According to DFT-r2SCAN, interstitial O in Hf2GaC in P63/mmc has a binding energy of one added O atom of 3.35 eV, a volume that one added O atom takes up of 9.8 Å³ and a change of the cell's net moment with one O atom added of 0.00 μB. At the BEEF-vdW level, an O interstitial in Ir2Ni in Immm, no. 71 shows a binding energy of one added O atom of -1.33 eV, a volume that one added O atom takes up of 8.8 Å³ and a change of the cell's net moment with one O atom added of 0.00 μB. According to DFT-r2SCAN, interstitial O in Hf2MnIr in Fm-3m has a binding energy of one added O atom of 2.95 eV, a volume that one added O atom takes up of 7.2 Å³ and a change of the cell's net moment with one O atom added of 0.00 μB. According to DFT-PBEsol, interstitial O in L12 TiAl3 in Pm-3m has a binding energy of one added O atom of 2.82 eV, a volume that one added O atom takes up of 12.0 Å³ and a change of the cell's net moment with one O atom added of 0.00 μB. At the r2SCAN+U level, the O self-interstitial in spinel Co3O4 shows a binding energy of one added O atom of -2.04 eV, a volume that one added O atom takes up of 8.7 Å³, a change of the cell's net moment with one O atom added of 0.00 μB and a size of the change of volume on adding one O atom of 8.7 Å³. According to r2SCAN+rVV10, an O interstitial in CdMg4Te5 in P3m1, no. 156 has a binding energy of one added O atom of 1.43 eV, a volume that one added O atom takes up of -0.6 Å³ and a change of the cell's net moment with one O atom added of 0.00 μB. At the DFT-r2SCAN level, an O interstitial in Ir2Ti2Ba in I4/mmm, no. 139 shows a binding energy of one added O atom of 3.39 eV, a volume that one added O atom takes up of 34.7 Å³ and a change of the cell's net moment with one O atom added of 0.00 μB. According to r2SCAN+U, the O self-interstitial in CoBaO2 in P3121, no. 152 has a binding energy of one added O atom of 1.61 eV, a volume that one added O atom takes up of 2.7 Å³ and a change of the cell's net moment with one O atom added of 0.00 μB. At the DFT-r2SCAN level, interstitial O in VP4 in C2/c shows a binding energy of one added O atom of 1.40 eV, a volume that one added O atom takes up of 13.8 Å³ and a change of the cell's net moment with one O atom added of 0.00 μB. At the DFT-r2SCAN level, an O interstitial in IrMoTi2 in Fm-3m, no. 225 shows a binding energy of one added O atom of 2.05 eV, a volume that one added O atom takes up of 9.6 Å³ and a change of the cell's net moment with one O atom added of 0.00 μB. According to r2SCAN+U, interstitial O in La3Mn2Sb3O14 in R-3m has a binding energy of one added O atom of -0.58 eV, a volume that one added O atom takes up of -3.3 Å³, a change of the cell's net moment with one O atom added of 0.00 μB and a size of the change of volume on adding one O atom of 3.34 Å³. At the DFT (LDA) level, an O interstitial in Zr5N6 in C2/m, no. 12 shows a binding energy of one added O atom of 1.03 eV, a volume that one added O atom takes up of 11.2 Å³ and a change of the cell's net moment with one O atom added of 0.00 μB.